First-principles data

cubic C(100) grown on ferroelectric orthorhombic ZrO$_{2}$(100)
functional: r²SCAN+rVV10 with HSE06 band edges
valence offset (film less substrate): 3.37 eV
conduction offset (film less substrate): 3.18 eV

CaSnF$_{6}$(01$\bar{1}$2) grown on Xe(110), fit 3
functional: r²SCAN+rVV10 with HSE06 band edges
valence offset (film less substrate): -3.24 eV
conduction offset (film less substrate): -2.24 eV